Simulation summary

r²SCAN run on NaP4N7 (space group C2/c), Sn substituting for P (site 1 of 2), 1 in 16 finished: total spin magnetic moment of the cell = 1 μ_B, largest on-site spin moment = 0.454 μ_B
HSE run on Li2NbVSe4 (space group P-6m2) finished: theoretical largest energy gap near the Fermi level = 0.475 eV, theoretical occupied-unoccupied gap = 0.475 eV
RS-DDH run on Zn8S3Se3Te2 (space group P3m1) finished: theoretical largest energy gap near the Fermi level = 1.393 eV, theoretical occupied-unoccupied gap = 1.393 eV
GGA-PBEsol run on Ti3Pt5Ag4 (space group Cm) finished: mean Pt–neighbor distance (12 nearest neighbors) = 2.812 Å, mean Ti–neighbor distance (12 nearest neighbors) = 2.829 Å
r²SCAN run on Fe2Cu4AlIn7 (space group C2) finished: atomic volume = 17.9 Å^3/atom
SevenNet-l3i5 (machine-learned potential) run on Ba2SrLu4O9 (space group R32) finished: bulk modulus B0 = 109 GPa
r²SCAN+D3(BJ)-ATM run on Pd6Zn2B (space group Fm-3m), (111) surface, 13.7 Å film finished: N(E) within ~0.2 eV of EF = 0.221 states/eV per atom
r²SCAN run on LaIrAuAl5 (space group Imm2), neutral Au-on-Ir antisite, 32-atom cell, from the pure elements finished: formation energy = 1.19 eV
r²SCAN run on In2Al2Se3S (space group Cm) (remark: doubtful: the cell and its end members may not have kept one structure) finished: InAlS2–InAlSe2 mixing energy (C2/m endmembers as reference) = 5.724 meV atom⁻¹
r²SCAN run on MgC2 (space group P42/mnm) finished: theoretical largest energy gap near the Fermi level = 2.905 eV, theoretical occupied-unoccupied gap = 2.905 eV
GGA-PBEsol run on MgMnIn4Se7S (space group Cm) finished: heat of formation = -0.57 eV atom⁻¹
PET-MAD-S 1.6 (machine-learned potential) run on CaScCu2Ge2 (space group P-3m1), neutral Sc vacancy, 24-atom cell, from the pure elements finished: formation energy = 3.21 eV
HISS run on Mg2Al2S2Se3 (space group P-3m1) finished: theoretical VBM–CBM gap = 2.76 eV
r²SCAN run on IrRhZnSn (space group F-43m), (110) surface, 4.4 Å film (remark: doubtful) finished: N(E) within ~0.2 eV of EF = 0.607 states/eV per atom
GGA-PBEsol run on TlInSe (100) (space group C2/m), 16.2 Å film finished: theoretical VBM–CBM gap = 0.00 eV
GGA-PBEsol run on WSnF5 (space group C2/c) (remark: without LO-TO splitting) finished: highest phonon wavenumber at q = 0 (without LO–TO splitting) = 548 cm⁻¹
r²SCAN run on Ni5O8 (space group R-3m), neutral Cu interstitial, 26-atom cell (remark: doubtful) finished: N(E) within ~0.4 eV of EF = 0.208 states/eV per atom, spin polarization around the Fermi energy = 81.22 %, total spin magnetic moment of the cell = 9 μ_B, largest on-site spin moment = 1.646 μ_B
r²SCAN run on SrAsH (space group R3m), neutral H self-interstitial, 36-atom cell finished: largest displacement of a host atom = 0.238 Å
HSE12 run on YTaAl (100) (space group P4/nmm), 6.1 Å film finished: theoretical VBM–CBM gap = 0.00 eV
r²SCAN run on Cd3Zn5S6Te2 (space group P3m1) finished: a = 4.068 Å, cell parameter along the c axis = 26.68 Å
r²SCAN run on HfZrIr2Sn2 (space group Pmn21) finished: atomic volume = 19.5 Å^3/atom
HSE run on Mg2RhSi (space group P63/mmc), neutral Mg vacancy, 32-atom cell (remark: doubtful) finished: N(E) within ~0.4 eV of EF = 0.277 states/eV per atom
HSE run on La2Pd6Al, (10-10) slab, about 10 Å thick (on the ordered crystal's own axes) finished: theoretical VBM–CBM gap = 0.00 eV
GGA-PBEsol run on Cs2SnBr4I2 (100) (space group I4/mmm), 11.9 Å film finished: electron affinity = 5.30 eV